GaNiY [P-62m] | r2SCAN meta-GGA | Bader partial charge averaged over Y sites: 1.58 e | Bader partial charge averaged over Ni sites: -1.13 e | Bader partial charge averaged over Ga sites: -0.45 e
CaV2P3O12 [C2] | r2SCAN+U | Bader partial charge averaged over Ca sites: 1.69 e | Bader partial charge averaged over V sites: 2.21 e | Bader partial charge averaged over P sites: 3.90 e | Bader partial charge averaged over O sites: -1.49 e
NbHTeS [R3m] | r2SCAN+rVV10 | Bader partial charge averaged over Nb sites: 1.66 e | Bader partial charge averaged over H sites: -0.45 e | Bader partial charge averaged over Te sites: -0.34 e | Bader partial charge averaged over S sites: -0.86 e
Re3HS4 [C2/m] | r2SCAN meta-GGA | Bader partial charge averaged over Re sites: 0.98 e | Bader partial charge averaged over H sites: -0.39 e | Bader partial charge averaged over S sites: -0.63 e
ordered La3PTe1.5S0.5 [C2/m] | r2SCAN+rVV10 | Bader partial charge averaged over La sites: 1.57 e | Bader partial charge averaged over P sites: -1.91 e | Bader partial charge averaged over Te sites: -1.34 e | Bader partial charge averaged over S sites: -1.59 e
C9H9NO3 [P-1] | r2SCAN+rVV10 | Bader partial charge averaged over C sites: 0.14 e | Bader partial charge averaged over H sites: 0.08 e | Bader partial charge averaged over O sites: -0.75 e | Bader partial charge averaged over N sites: 0.25 e
TaMo5 [C2/m] | r2SCAN meta-GGA | Bader partial charge averaged over Ta sites: 0.60 e | Bader partial charge averaged over Mo sites: -0.12 e
ordered TlCd0.5Zn0.5Br3 [P1] | r2SCAN+rVV10 | Bader partial charge averaged over Tl sites: 0.71 e | Bader partial charge averaged over Cd sites: 1.04 e | Bader partial charge averaged over Zn sites: 1.02 e | Bader partial charge averaged over Br sites: -0.58 e
CeTlNaF6 [P-31c] | r2SCAN meta-GGA | Bader partial charge averaged over Na sites: 0.91 e | Bader partial charge averaged over Tl sites: 0.92 e | Bader partial charge averaged over Ce sites: 2.62 e | Bader partial charge averaged over F sites: -0.74 e
MoFr2Cl6 [Fm-3m] | r2SCAN+U+rVV10 | Bader partial charge averaged over Fr sites: 0.89 e | Bader partial charge averaged over Mo sites: 2.01 e | Bader partial charge averaged over Cl sites: -0.63 e
AlCu4Y [Cmmm] | r2SCAN meta-GGA | Bader partial charge averaged over Y sites: 1.71 e | Bader partial charge averaged over Cu sites: -0.74 e | Bader partial charge averaged over Al sites: 1.24 e
Ni2CeGe2 [I4/mmm] | r2SCAN meta-GGA | Bader partial charge averaged over Ce sites: 1.54 e | Bader partial charge averaged over Ni sites: -0.33 e | Bader partial charge averaged over Ge sites: -0.44 e
CaSO4 [Pmn21] | r2SCAN meta-GGA | Bader partial charge averaged over Ca sites: 1.70 e | Bader partial charge averaged over S sites: 4.09 e | Bader partial charge averaged over O sites: -1.45 e
AgLiSiF6 [P-31c] | r2SCAN meta-GGA | Bader partial charge averaged over Li sites: 0.92 e | Bader partial charge averaged over Ag sites: 0.86 e | Bader partial charge averaged over Si sites: 3.41 e | Bader partial charge averaged over F sites: -0.86 e
GaZn2NiSr [P4/mmm] | r2SCAN meta-GGA | Bader partial charge averaged over Sr sites: 1.33 e | Bader partial charge averaged over Ni sites: -0.70 e | Bader partial charge averaged over Zn sites: -0.18 e | Bader partial charge averaged over Ga sites: -0.26 e
CuRh3B2 [Ibam] | r2SCAN meta-GGA | Bader partial charge averaged over Rh sites: -0.12 e | Bader partial charge averaged over Cu sites: 0.24 e | Bader partial charge averaged over B sites: 0.06 e